Calculated properties

We ran r2SCAN+D3(BJ) on InAlS2Se (space group Cmc21) (+3% biaxial strain in the (010) plane) and found that its conduction-band effective mass is 0.26 mₑ.

When SnPt2S3Se3 (space group P3m1) is calculated with DFT-LDA, the conduction-band effective mass is 0.45 mₑ.

When Ga5N3O3 (space group Pmm2) is calculated with GGA-PBEsol, the conduction-band effective mass is 0.22 mₑ.

When ScHOSe (space group Cmc21) is calculated with HSE06+D3 (remark: doubtful), the conduction-band effective mass is 1.83 mₑ.

We ran GGA-PBEsol on triclinic Al2SbAsS6Se2 (space group P1, triclinic) and found that its conduction-band effective mass is 0.62 mₑ.

When monoclinic Y2WO6 (space group C2/m, monoclinic) is calculated with mBJ (remark: doubtful), the conduction-band effective mass is 1.41 mₑ.

We ran GGA-PBEsol on rhombohedral BaPbF6 (space group R-3, rhombohedral) and found that its conduction-band effective mass is 0.72 mₑ.

We ran rev-vdW-DF2 on Bi2OS2 (space group P4/nmm) (-1.5% biaxial strain in the (001) plane) and found that its conduction-band effective mass is 0.22 mₑ.

We ran HSE06 hybrid DFT on monoclinic GaBr2 (space group C2/m, monoclinic) (under 6 GPa) and found that its conduction-band effective mass is 0.32 mₑ.

We ran GGA-PBEsol on rhombohedral CsSnF3 (space group R3c, rhombohedral) (remark: doubtful) and found that its conduction-band effective mass is 1.03 mₑ.

We ran GGA-PBEsol on monoclinic Ta2NbSbO10 (space group Pm, monoclinic) (+4.5% biaxial strain in (010), no Poisson relaxation) (remark: doubtful) and found that its conduction-band effective mass is 1.36 mₑ.

We ran TASK on trigonal ordered AlP0.5As0.375Sb0.125 (space group P3m1, trigonal) and found that its conduction-band effective mass is 0.39 mₑ.

We ran DFT-LDA on cubic BaTiO3 (space group Pm-3m, cubic) and found that its conduction-band effective mass is 0.57 mₑ. As measured, BaTiO3 (P4mm) has an electron mass of 6.5 m_e (n-type).

We ran r2SCAN+D3(BJ) on orthorhombic AsNS2Cl6 (space group Immm, orthorhombic) and found that its conduction-band effective mass is 0.62 mₑ.

We ran rev-vdW-DF2 on monoclinic HfCl4 (space group P2/c, monoclinic) (biaxially strained by -1% in the (001) plane) and found that its conduction-band effective mass is 2.45 mₑ.

When monoclinic C10H8I2N2Pt (space group C2/c, monoclinic) is calculated with HSE06+D3(BJ) (remark: doubtful), the conduction-band effective mass is 2.68 mₑ.

When CSe2 (space group P42/mnm) is calculated with HLE17 (remark: doubtful), the conduction-band effective mass is 1.85 mₑ.

When trigonal NaMgSbCl6 (space group P312, trigonal) is calculated with BLYP, the conduction-band effective mass is 1.22 mₑ.

We ran GGA-PBEsol on CsSrCaO6Br (space group R3) (on the lattice of CsSrCaO6I) and found that its conduction-band effective mass is 0.81 mₑ.

We ran HSE06 hybrid DFT on PbSnO3 (space group R-3) (at 10 GPa) and found that its conduction-band effective mass is 0.61 mₑ.

We ran GGA-PBEsol on monoclinic Mg2Ta2O7 (space group C2/m, monoclinic) (-1.5% strain applied along the [100] axis) and found that its conduction-band effective mass is 1.74 mₑ.

We ran SCAN+rVV10 on MgHgS2 (space group P3m1) and found that its conduction-band effective mass is 0.14 mₑ.

We ran rev-vdW-DF2 on hexagonal ordered Ga0.5Al0.5Se (space group P-6m2, hexagonal) (-3% biaxial strain in (0001), no Poisson relaxation) and found that its conduction-band effective mass is 0.55 mₑ.

When orthorhombic ordered Sr0.25Ca0.75S (space group Cmmm, orthorhombic) is calculated with r2SCAN meta-GGA (remark: doubtful), the conduction-band effective mass is 0.42 mₑ.